| Crystal | Space group | Case | Functional | Remark | Resonant phonon-scattering frequency [THz] |
|---|---|---|---|---|---|
| 3C-SiC | F-43m | Ru on C's site, neutral | r2SCAN + T-matrix | not checked against measurements | 3.4 |